Within r2SCAN+rVV10, one CO2 molecule on free-standing monolayer h-BN with a four-atom hole (one N and its three neighbours) whose 6 rim atoms are replaced by O (at the transition state for passing through) is found to have a centre-of-mass distance to the sheet's mid-plane of 1.34 Å, an in-plane distance from the molecule's centre of mass to the defect centre of 0.07 Å, an acute angle between the molecule's axis and the sheet's normal of 4 degrees, a net Bader charge on the molecule of -0.02 e, a shortest distance from the molecule's O to the sheet's O of 2.57 Å and a longest C-O bond length in the molecule of 1.177 Å.